Computed values

## clean C54-TiSi2(001), reaction [CH3O]* + Ru(tmm)(CO)3 → [CH3O]Ru(tmm)(CO)2* + CO (Ru(tmm)(CO)3 = tricarbonyl(trimethylenemethane)ruthenium) at a full inhibitor layer of trimethoxy(propyl)silane (bound by Si(nPr)(OMe)3 → SiC5H13O2* + CH3O*; 1.3 per nm²), lateral cell area: 1.57 nm²
r²SCAN+rVV10 results
remark: a spectator ligand has slipped on or left its metal; an unconfirmed saddle; the slab has a lower form
reacting Ru-O distance at the transition state: 2.68 Å
reacting Ru-C distance at the transition state: 2.86 Å

## pristine Ru(0001), reaction RuO4 → RuO3* + O* at a full inhibitor layer of thiophene (bound by thiophene → C4H4S*; 2.5 per nm²), less one molecule per cell,, lateral cell area: 1.57 nm²
r²SCAN+rVV10 results
remark: an unconfirmed saddle; other bonds change too
reacting Ru-O distance at the transition state (shorter of two): 2.01 Å
reacting Ru-O distance at the transition state (longer of two): 2.35 Å

## amorphous SiO2 with 4.1 OH per nm², reaction [C5H9O2]* + Ru(tmm)(CO)3 → [C5H9O2]Ru(tmm)(CO)2* + CO (Ru(tmm)(CO)3 = tricarbonyl(trimethylenemethane)ruthenium) at a full inhibitor layer of pivalic acid (bound by tBuCOOH + OH* → C5H9O2* + H2O; 2.8 per nm²), 1.45 nm² cell
r²SCAN+rVV10 results
remark: an unconfirmed saddle; one patch of a glass that a learned potential made; the slab has a lower form
reacting Ru-O distance at the transition state: 2.70 Å
reacting Ru-C distance at the transition state: 2.89 Å

## pristine Cu(111), reaction RuO4 → RuO3* + O* at a full inhibitor layer of (dimethylamino)dimethyl(octyl)silane (bound by SiMe2(nOct)(NMe2) → SiC12H28N* + ½ H2; 1.3 per nm²), lateral cell area: 1.48 nm²
r²SCAN+rVV10 results
reacting Ru-O distance at the transition state: 2.54 Å
reacting Ru-Cu distance at the transition state: 2.52 Å
reacting O-Cu distance at the transition state: 1.87 Å

## bare Co(0001), reaction [C5H7O2]* + Ru(tmm)(CO)3 → [C5H7O2]Ru(tmm)(CO)2* + CO (Ru(tmm)(CO)3 = tricarbonyl(trimethylenemethane)ruthenium) at a full inhibitor layer of acetylacetone (enol) (bound by Hacac → C5H7O2* + ½ H2; 2.7 per nm²), 1.47 nm² cell
r²SCAN+rVV10 results
remark: an unconfirmed saddle
reacting Ru-O distance at the transition state: 2.67 Å
reacting Ru-C distance at the transition state: 2.62 Å

## amorphous Ta2O5 surface with an OH density of 4.7 nm⁻², reaction Ru(tmm)(CO)3 → Ru(tmm)(CO)2* + CO (Ru(tmm)(CO)3 = tricarbonyl(trimethylenemethane)ruthenium) at a full inhibitor layer of (dimethylamino)trimethylsilane (bound by SiMe3(NMe2) + H* → SiC3H9* + C2H7N; 3.9 per nm²), less one molecule per cell,, lateral cell area: 1.27 nm²
r²SCAN+rVV10 results
remark: one patch of a glass that a learned potential made; the slab has a lower form
reacting Ru-O distance at the transition state: 2.77 Å
reacting Ru-C distance at the transition state: 2.97 Å

## pristine TiN(100), reaction RuO4 → RuO3* + O* at a full inhibitor layer of trichloro(propyl)silane (bound by Si(nPr)Cl3 → SiC3H7Cl2* + Cl*; 1.7 per nm²), lateral cell area: 1.78 nm²
r²SCAN+rVV10 results
reacting Ru-O distance at the transition state: 2.78 Å
reacting O-Ti distance at the transition state: 1.71 Å

## amorphous Al2O3 surface with an OH density of 7.2 nm⁻², reaction [C5H7O2]* + Ru(tmm)(CO)3 → [C5H7O2]Ru(tmm)(CO)2* + CO (Ru(tmm)(CO)3 = tricarbonyl(trimethylenemethane)ruthenium) at a full inhibitor layer of acetylacetone (enol) (bound by Hacac + OH* → C5H7O2* + H2O; 3.6 per nm²), lateral cell area: 1.11 nm²
r²SCAN+rVV10 results
remark: an unconfirmed saddle; one patch of a glass that a learned potential made; the slab has a lower form
reacting Ru-O distance at the transition state: 2.80 Å
reacting Ru-C distance at the transition state: 2.78 Å